DFT results

When Zr substituting for Al at the Σ5 (210)[001] symmetric tilt grain boundary in CsCl-type NiAl (one Zr atom per 0.37 nm² of boundary, pulled along its normal at 0 K with the lateral lattice held, 88-site bicrystal 5.7 Å across at its narrowest with boundaries 14 Å apart, strain counted from the clean bicrystal's length) is calculated with r2SCAN meta-GGA (remark: not fully relaxed), the largest void radius at 21% strain (measured to the nearest nucleus) is 3.1 Å and the largest in-plane relative displacement of adjacent atoms at 21% strain is 3.5 Å.
When Ga on Al sites at the Σ9 (221)[11̄0] STGB in fcc Al (one Ga atom per 0.48 nm² of boundary, pulled along its normal at 0 K with the lateral lattice held, 80-site bicrystal 5.6 Å across at its narrowest with boundaries 14 Å apart, strain counted from the clean bicrystal's length) is calculated with r2SCAN meta-GGA (remark: not fully relaxed), the largest void radius at 21% strain (measured to the nearest nucleus) is 3.0 Å and the largest in-plane relative displacement of adjacent atoms at 21% strain is 0.7 Å.
When S on Cu sites at the Σ9 (221)[11̄0] STGB in fcc Cu (one S atom per 0.39 nm² of boundary, pulled along its normal at 0 K with the lateral lattice held, 80-site bicrystal 5.1 Å across at its narrowest with boundaries 12 Å apart, strain counted from the clean bicrystal's length) is calculated with r2SCAN meta-GGA (remark: not fully relaxed), the largest void radius at 21% strain (measured to the nearest nucleus) is 3.0 Å and the largest in-plane relative displacement of adjacent atoms at 21% strain is 3.5 Å.